DFT results

compound	symmetry	system	theory	result
AlBiSr$_{3}$O$_{6}$	P2$_{1}$/c	calculated at 600 K	r2SCAN	median mean free path of heat carriers 10 nm; median velocity of the phonons responsible for heat conduction 2.5 km/s; median lifetime of heat-carrying phonons 5.4 ps
Mg2ScSbO6	R3	holes	r2SCAN+SOC	S at carrier concentration 1e+18 cm⁻³ and T = 300 K 799 μV K⁻¹; S at carrier concentration 1e+19 cm⁻³ and T = 300 K 601 μV K⁻¹; S at carrier concentration 1e+20 cm⁻³ and T = 300 K 403 μV K⁻¹; S at carrier concentration 1e+21 cm⁻³ and T = 300 K 210 μV K⁻¹
MgSr$_{3}$Ge$_{2}$O$_{8}$	C2/c	-	r2SCAN	Ge a-axis RMS displacement at 298 K 0.071 angstrom; root mean square displacement (RMSD) of Ge along the crystallographic b axis at 298 K 0.067 angstrom; rms displacement of Ge along c at 298 K 0.065 angstrom; O a-axis RMS displacement at 298 K 0.122 angstrom; root mean square displacement (RMSD) of O along the crystallographic b axis at 298 K 0.105 angstrom; rms displacement of O along c at 298 K 0.099 angstrom
hexagonal perovskite Ru$_{2}$MgBa$_{3}$O$_{9}$	-	calculated at 300 K	r2SCAN	lattice thermal conductivity (k$_{L}$) 4.1 W/mK; κ$_{lat}$ without phonon-isotope scattering 4.2 W/mK; lattice thermal conductivity including grain-boundary scattering (100 nm grains) 3.0 W/mK; phononic thermal diffusivity 1.7 mm²/s; isochoric volumetric heat capacity 2.45 MJ/(m³ K); heat-capacity-weighted anharmonic phonon linewidth as a percentage of frequency 1.8
SnCrGaO$_{6}$	P4$_{2}$nm	-	r2SCAN+U	rms atomic displacement of gallium per Cartesian direction at 298 K 0.069 angstrom; rms atomic displacement of chromium per Cartesian direction at 298 K 0.065 angstrom; rms atomic displacement of tin per Cartesian direction at 298 K 0.062 angstrom; rms atomic displacement of oxygen per Cartesian direction at 298 K 0.072 angstrom
ThNCl	P4/nmm	holes	HSE06+SOC	S at carrier concentration 1e+18 cm⁻³ and T = 600 K 762 μV K⁻¹; S at carrier concentration 1e+19 cm⁻³ and T = 600 K 564 μV K⁻¹; S at carrier concentration 1e+20 cm⁻³ and T = 600 K 366 μV K⁻¹; S at carrier concentration 1e+21 cm⁻³ and T = 600 K 170 μV K⁻¹
CuYCaTe$_{3}$	P2$_{1}$/m	holes in the valence band	HSE06+SOC	highest power factor normalised by the relaxation time at 300 K with a Seebeck coefficient of magnitude no less than 100 microvolts per K 6.3 ×10¹⁰ W/(m K² s)
NiAs-type MgSe	-	-	r2SCAN	α$_{e}$ 1.18; electron polaron binding energy E$_{p}$ 48 meV; effective mass of the electron polaron 0.46 m₀; Fröhlich polaron coupling constant for holes 2.27; hole polaron binding energy 93 meV; polaron mass for holes 3.2 m₀